crystal & symmetry & case & functional & result \\
\hline
monoclinic K$_{2}$AcSbSe$_{4}$ & P2/m & on the lattice of K2AcSbTe4 & DFT-r2SCAN & theoretical band gap E$_{g}$ 1.2 eV \\
tetragonal ScTaO$_{4}$ & I$\bar{4}$m2 & - & SCAN+rVV10 & formation energy -3.5 eV/atom \\